Calculated properties

bare Ru(0001), reaction WCl5 → WCl3* + Cl* + Cl* (in which further bonds part too), 1.01 nm² cell, gas at 10 Pa by transition-state theory on r²SCAN+rVV10 (remark: this method missed its lab check on sticking probabilities) → Arrhenius activation energy of the reaction from the adsorbed state at 250 °C 0.18 eV, log10 of the prefactor of the reaction from the adsorbed state in s⁻¹ at 250 °C 12.8, log10 of the first-order rate constant for reaction of the adsorbed species, in s⁻¹, at 250 °C 11.0, log10 of the reaction probability at 250 °C 0.0